Calculated properties

compound & space group & case & theory & remark & result \\
\hline
LaSb$_5$O$_{12}$ & R$\bar{3}$m, no. 166 & electrons in the conduction band & r2SCAN + spin-orbit coupling & - & thermopower S with 1e+18 carriers/cm³ at room temperature -670 uV/K; thermopower S with 1e+19 carriers/cm³ at room temperature -472 uV/K; thermopower S with 1e+20 carriers/cm³ at room temperature -277 uV/K; thermopower S with 1e+21 carriers/cm³ at room temperature -98 uV/K \\
Sn$_4$CaTe$_5$ & I4/mmm, no. 139 & electrons in the conduction band & HSE06 + spin-orbit coupling & - & thermopower S with 1e+18 carriers/cm³ at room temperature -334 uV/K; thermopower S with 1e+19 carriers/cm³ at room temperature -161 uV/K; thermopower S with 1e+20 carriers/cm³ at room temperature -69 uV/K; thermopower S with 1e+21 carriers/cm³ at room temperature -40 uV/K \\
barium magnesium tetrafluoride (BaMgF$_4$) & Cmc2$_1$, no. 36 & hole carriers & HSE06 + spin-orbit coupling & The holes are so heavy that they may hop rather than move in bands, which the calculation assumes & thermopower S with 1e+18 carriers/cm³ at room temperature 847 uV/K; thermopower S with 1e+19 carriers/cm³ at room temperature 648 uV/K; thermopower S with 1e+20 carriers/cm³ at room temperature 450 uV/K; thermopower S with 1e+21 carriers/cm³ at room temperature 253 uV/K \\
GaOF & P41212 & electrons & r2SCAN + spin-orbit coupling & - & thermopower S with 1e+18 carriers/cm³ at room temperature -366 uV/K; thermopower S with 1e+19 carriers/cm³ at room temperature -179 uV/K; thermopower S with 1e+20 carriers/cm³ at room temperature -52 uV/K \\
BaHfAs$_2$O$_8$ & C2/m, no. 12 & hole carriers & r2SCAN + spin-orbit coupling & - & thermopower S with 1e+18 carriers/cm³ at room temperature 727 uV/K; thermopower S with 1e+19 carriers/cm³ at room temperature 529 uV/K; thermopower S with 1e+20 carriers/cm³ at room temperature 332 uV/K; thermopower S with 1e+21 carriers/cm³ at room temperature 141 uV/K \\
C$_4$H$_{12}$N$_{12}$Na$_2$O$_6$ & C2/m, no. 12 & hole carriers & r2SCAN + spin-orbit coupling & The holes are so heavy that they may hop rather than move in bands, which the calculation assumes & thermopower S with 1e+18 carriers/cm³ at room temperature 704 uV/K; thermopower S with 1e+19 carriers/cm³ at room temperature 506 uV/K; thermopower S with 1e+20 carriers/cm³ at room temperature 307 uV/K; thermopower S with 1e+21 carriers/cm³ at room temperature 101 uV/K \\
SmSF & P4/nmm, no. 129 & hole carriers & r2SCAN + spin-orbit coupling & - & thermopower S with 1e+18 carriers/cm³ at room temperature 499 uV/K; thermopower S with 1e+19 carriers/cm³ at room temperature 305 uV/K; thermopower S with 1e+20 carriers/cm³ at room temperature 141 uV/K; thermopower S with 1e+21 carriers/cm³ at room temperature 60 uV/K \\
zinc tetracyanonickelate(II) (ZnNi(CN)$_4$) & P4$_2$/mcm, no. 132 & electrons in the conduction band & r2SCAN + spin-orbit coupling & - & thermopower S with 1e+18 carriers/cm³ at room temperature -662 uV/K; thermopower S with 1e+19 carriers/cm³ at room temperature -464 uV/K; thermopower S with 1e+20 carriers/cm³ at room temperature -270 uV/K; thermopower S with 1e+21 carriers/cm³ at room temperature -101 uV/K \\